SrGaSn in P6₃/mmc, (101̄4) surface plane | r2SCAN (remark: on (10−14), O next to Sr, H to Ga) | r²SCAN co-adsorption energy of adjacent H₂O fragments -1.21 eV
Hf₂Ni₂Pd in P4/mbm, (001) surface plane | r2SCAN (remark: on the Hf side of (001), next to Hf) | r²SCAN co-adsorption energy of adjacent H₂O fragments -3.43 eV
TiTaN in P3m1, (011̄1) surface plane | r2SCAN (remark: on the TaN side of (01−11), O next to Ta, H to Ta and Ti) | r²SCAN co-adsorption energy of adjacent H₂O fragments -2.72 eV
YMoO₃ in Pnma, (121) surface plane | r2SCAN (remark: on (121), O next to Mo and Y, H to O) | r²SCAN co-adsorption energy of adjacent H₂O fragments -2.09 eV